TiMnCoSn (#216); SOGGA; cell volume per atom: 13 Å3/atom
Ag2CdP2S6 (#15); HSE06+D3; cell volume per atom: 22 Å3/atom
SrAu2In (#194); MACE-MPA-0 (machine-learned potential); cell volume per atom: 25 Å3/atom
MnCoSn4 (#97); PBEsol; cell volume per atom: 18 Å3/atom
RbCdInBr6 (#149); PBEsol; cell volume per atom: 36 Å3/atom
Re3CdGe2 (#191); PBEsol; cell volume per atom: 18 Å3/atom
MgCN2 (Pnma); r2SCAN; cell volume per atom: 11 Å3/atom
SrGaAlS4 (#125); PBEsol; cell volume per atom: 23 Å3/atom
Be2CuGaSe4 (#121); PET-OMAD-S (machine-learned potential); cell volume per atom: 19 Å3/atom
Sr3Cd4La (#123); r2SCAN; cell volume per atom: 32 Å3/atom
TiVNi2Si3Ge (#12); MACE-MPA-0 (machine-learned potential) (remark: doubtful: it relaxed to a cell whose proportions differ from the given one's by over 8%); cell volume per atom: 13 Å3/atom
MgCd7Ga (Fmm2); PBEsol; cell volume per atom: 21 Å3/atom